Computed values

r2SCAN+rVV10 gives an F atom (in F5W; bonded to W, and to Ga of the surface; F-W 2.06 Å, F-surface Ga 1.90 Å) of reacted WF6 (split into F5W (on Ga and O) and F (on Ga)) on bare (010) β-Ga₂O₃ (areal coverage of 0.73 per square nanometer) (remark: the surface is metastable, as it has a lower form; other products may be lower) a height relative to the topmost heavy atom of the surface before adsorption of 1.1 Å. r2SCAN+rVV10 predicts that an N atom (in C8H24N4Ta; bonded to 2 C and Ta; N-C 1.45 Å, N-Ta 1.95 Å) of the adsorbed product of the step Ge-H* + Ta(NMe2)5 → Ge-Ta(NMe2)4* + HNMe2 on Ge(100)-(2×1) with the dangling bond of every dimer atom saturated by one H (areal coverage of 0.78 per square nanometer) (remark: the product may have lower forms) has a height relative to the topmost heavy atom of the surface before adsorption of 3.5 Å. r2SCAN+rVV10 gives a Cl atom (in Cl4W; bonded to W, and to Ni of the surface; Cl-W 2.31 Å, Cl-surface Ni 2.29 Å) of reacted WCl5 (split into Cl4W (on Ni and Si) and Cl (on Si)) on bare, unpassivated NiSi(010) (space group No. 62, Pnma setting, b shortest) (areal coverage of 0.89 per square nanometer) (remark: the thin slab distorts; the surface is metastable, as it has a lower form; other products may be lower) a height relative to the topmost heavy atom of the surface before adsorption of 2.5 Å. r2SCAN+rVV10 predicts that an F atom (bonded to Si of the surface; F-surface Si 1.57 Å) of the adsorbed product of the step WF5* → WF4* + F* (earlier: WF6 dissociates at its bond to F) on bare (0001) β-Si₃N₄ (areal coverage of 0.67 per square nanometer) (remark: the surface is metastable, as it has a lower form; the product may have lower forms) has a height relative to the topmost heavy atom of the surface before adsorption of 1.0 Å. r2SCAN+rVV10 predicts that a C atom (bonded to O and 3 C; C-O 1.44 Å, C-C 1.53 Å; one of 3 alike) of intact adsorbed Hf(OtBu)4 on clean (110) surface of molybdenum (areal coverage of 0.65 per square nanometer) has a height relative to the topmost heavy atom of the surface before adsorption of 3.2 Å. r2SCAN+rVV10 predicts that a Cl atom (in Cl3Si; bonded to Si; Cl-Si 2.05 Å; one of 2 alike) of the adsorbed product of the step Si2Cl6 → SiCl3* + SiCl3* (SiCl3 = trichlorosilyl) on bare r-TiO₂(110) (rutile phase) (areal coverage of 0.87 per square nanometer) (remark: the product may have lower forms) has a height relative to the topmost heavy atom of the surface before adsorption of 2.6 Å. r2SCAN+rVV10 predicts that a Cl atom (in Cl2Mo; bonded to Mo; Cl-Mo 2.27 Å) of the adsorbed product of the step O-H* + (O)2MoCl3* → (O)3MoCl2* + HCl (earlier: MoCl5 binds at O-H and loses Cl as HCl, then the grafted group loses Cl as HCl to another O-H) on amorphous SiO₂ surface with OH at an areal density of 4.1 nm⁻² (areal coverage of 0.69 per square nanometer) (remark: one small patch, and a learned potential made the glass; the surface is metastable, as it has a lower form; the product may have lower forms) has a height relative to the topmost heavy atom of the surface before adsorption of 1.8 Å.